DFT results

Co₂ZnSi (Fm3̄m)
functional: r²SCAN
largest local spin moment inside an integration sphere: 0.63 μB

Sc₄CoRh₃ (Pmmm)
functional: r²SCAN
largest local spin moment inside an integration sphere: 1.33 μB